formula & space group & theory & rigidity modulus [GPa] & Young's modulus E [GPa] & lateral contraction ratio ν & ρ [g/cm³] & hydrostatic bulk modulus [GPa] & universal anisotropy \\
\hline
Zn2As2O7 & C2/m & r²SCAN & 23.3 & 65.8 & 0.41 & 4.99 & 114 & 31 \\
Au3Sr7 & P63mc & r²SCAN & 7.9 & 21.3 & 0.34 & 5.19 & 22.8 & 0.10 \\
InZn2Pt9 & P4/mmm & r²SCAN & 71.8 & 195 & 0.36 & 18.2 & 230 & 0.62 \\
WCrMg2O6 & P21/c & r²SCAN+U & 96.8 & 250 & 0.29 & 6.26 & 196 & 0.14 \\
Zn2Pt5Ge & Pbam & r²SCAN & 69.4 & 188 & 0.35 & 16.7 & 210 & 0.36 \\
KNa2SbCl6 & R3 & r²SCAN+rVV10 & 6.6 & 17.9 & 0.36 & 2.53 & 21.0 & 0.68 \\
Rh6PrGe4 & P-6m2 & r²SCAN & 84.1 & 220 & 0.31 & 10.1 & 192 & 0.12 \\
MnCaF4 & C2/c & r²SCAN+U & 33.6 & 87.2 & 0.30 & 3.62 & 70.1 & 0.42 \\